DFT results

When Cu₄In₃Sn₃ (P3m1) is calculated with LAK (remark: doubtful: it includes the strain energy of another functional's geometry), the formation energy per atom is 0.09 eV atom⁻¹. We ran optB88-vdW on Hf2IrAl5 (C2/m) and found that its electronic density of states near the Fermi level (within about 0.2 eV) is 0.442 states/eV per atom. We ran HSE06+D3 on C₆H₁₂N₂PdS₄ (P1̄) (-2% (100) biaxial strain) and found that its calculated electronic band gap is 3.42 eV. We ran r²SCAN+rVV10 on CaOsPtSi₂ (I4̄m2) and found that its V/N is 16.8 Å^3/atom. When RbMgCuTe2 (I-4m2) (+3% uniaxial strain along [110], other dimensions held) is calculated with DFT (PBEsol), the effective mass of electrons is 0.16 m_e. When In₂Al₅As₄Sb₃ (R3m) (uniaxial [0001] strain of +0.75%) is calculated with PET-OMat-S (machine-learned potential), the strain-induced change in total energy is 0.422 meV atom⁻¹ and the uniaxial stress (+ tensile, − compressive) is 0.663 GPa. We ran DFT (r2SCAN) on CdAl₂O₄ (P2₁/m) and found that its formation energy per atom is -2.74 eV atom⁻¹. When CdAl2O4 (cubic) is measured, the formation enthalpy is -1916.9 kJ/mol, or -2.8382 eV/atom (298 K). When FeCo₄Cu₃ (Pmmm) is calculated with DFT-LDA, the net spin moment is 1.12 μB per atom.